DFT results

orthorhombic Ta5V (Cmcm, #63) | r2SCAN | orbital-resolved DOS at EF for Ta 5d (eV⁻¹ per Ta atom): 0.36 | orbital-resolved DOS at EF for V 3d (eV⁻¹ per V atom): 0.65
tetragonal MgZr4Ru5 (P4/mmm, #123) | r2SCAN | average net Bader charge per Mg atom: 1.57 e | average net Bader charge per Zr atom: 1.54 e | average net Bader charge per Ru atom: -1.55 e